DFT results

α-cristobalite SiO2(101) with a single-silanol surface concentration of 4.9 × 10¹⁴ cm⁻², reaction O-GaEt2* + H → O-GaEt(CH2CH2)* + H2 (hydrogen abstraction by a radical; following O-H* + GaEt3 → O-GaEt2* + C2H6; the grafted Ga is bonded to one O and one OH of the surface), lateral cell size 1.63 nm²
functional: r2SCAN+rVV10
slab HOMO energy vs. vacuum after reaction (any gas-phase product removed): -4.23 eV
slab LUMO energy relative to vacuum after the reaction step (any gaseous product removed): -1.68 eV
shift in the cell's dipole toward the vacuum after the step and purge of any gaseous product, referenced to the pre-step surface: -0.02 e Å

(0001) face of beta-Si3N4 carrying 6.0 NH2 and 6.0 NH groups per square nanometer, etch step (*N)2(*NH)SiCl + HF(g) → (*N)(*NH)SiClF + *NH (HF breaking the Si-N back bond (to *N)), 1.50 nm² slab model
functional: r2SCAN+rVV10
vacuum-aligned HOMO level of the starting slab: -4.51 eV
slab conduction band minimum (CBM) including surface states, relative to vacuum, before reaction: -0.59 eV
outward supercell dipole with surface-bound products minus that of the starting surface: 0.06 e Å

Si(110), with one H on each top Si atom, etch step (*Si)(*SiH)2Si(CH3) + H2O(g) → (*Si)(*SiH)Si(CH3)(OH) + *SiH2 (H2O breaking the Si-Si chain bond), 1.25 nm² cell
functional: r2SCAN+rVV10
remark: its k-points omit Γ, so the gap may be too wide
vacuum-aligned HOMO level of the starting slab: -5.19 eV
slab conduction band minimum (CBM) including surface states, relative to vacuum, before reaction: -3.11 eV

otherwise H-terminated Si(110), reaction GeCl3* + H* → GeCl2* + HCl(g) (elimination from an adsorbed fragment; the group's Cl leaves with the other site's H, and its Ge atom bonds to that site) at two bonded surface atoms (Ge-GeCl3 and Ge-H), lateral cell size 1.25 nm²
functional: r2SCAN+rVV10
remark: its k-points omit Γ, so the gap may be too wide
vacuum-referenced highest occupied level of the unreacted slab: -6.01 eV
lowest unoccupied orbital energy of the unreacted slab on the vacuum scale: -3.97 eV
slab HOMO energy vs. vacuum after reaction (any gas-phase product removed): -5.78 eV
slab LUMO energy relative to vacuum after the reaction step (any gaseous product removed): -4.19 eV